Computed values

[LDA+U] CoBa2O4 (Pnma), neutral O_i defect, 28-atom cell (remark: not the ground state): calculated widest gap near the Fermi level = 0.864 eV, calculated gap between filled and empty levels = 0.864 eV
[HSE03] AlGaSc2O6 (R3), neutral Vac_Al defect, 40-atom cell: calculated widest gap near the Fermi level = 3.964 eV, calculated gap between filled and empty levels = 1.467 eV, net spin moment of the cell = 3 μB, largest spin moment on one atom = 0.582 μB
[r2SCAN meta-GGA] Mg2GeSiO6 (R3): calculated widest gap near the Fermi level = 5.640 eV, calculated gap between filled and empty levels = 5.640 eV
[HSE06@PBE] ordered Cd0.5Hg0.5Te (P1), neutral Vac_Hg defect (2-fold site), 24-atom cell: calculated widest gap near the Fermi level = 1.121 eV, calculated gap between filled and empty levels = 1.121 eV
[PBEsol0] CuAu-I-type GaSb0.5As0.5, Al_Ga defect, 1 in 16: calculated widest gap near the Fermi level = 0.944 eV, calculated gap between filled and empty levels = 0.944 eV; vs experimental value: undoped GaSb0.5As0.5 (alloy, F-43m): band gap 0.81 eV
[HSE06@PBE] ZnSiO3 (R32), neutral Si-on-Zn antisite, 40-atom cell: calculated widest gap near the Fermi level = 2.960 eV, calculated gap between filled and empty levels = 2.582 eV
[HSE06 hybrid DFT] TiMg2GeO6 (R3), Bi_Ti defect, 1 in 4: calculated widest gap near the Fermi level = 1.759 eV, calculated gap between filled and empty levels = 1.375 eV, net spin moment of the cell = 1 μB, largest spin moment on one atom = 0.185 μB
[HSE06 hybrid DFT] Al2O3 (R3m), neutral O vacancy (site 1 of 3), 35-atom cell: calculated widest gap near the Fermi level = 4.637 eV, calculated gap between filled and empty levels = 4.637 eV; vs experimental value: undoped Al2O3 (α, R-3c): band gap 8.7 eV (single crystal)